Simulation summary

amorphous InGaZnO4 (a-InGaZnO4), O atom (bonded to 1 In, 1 Ga and 2 Zn; 3.48 Å from the defect) at an O vacancy (charge 0; the missing O was bonded to 1 In and 3 Ga; nearest metals Ga at 1.8 Å, Ga at 2.3 Å, Ga at 2.3 Å, In at 2.4 Å and Ga at 3.6 Å) by r2SCAN (remark: such values missed their lab check; a learned potential made the glass; it may ionize in a larger cell) -> electric quadrupole coupling constant C_Q of the O-17 nucleus 3.60 MHz, electric field gradient asymmetry parameter 0.34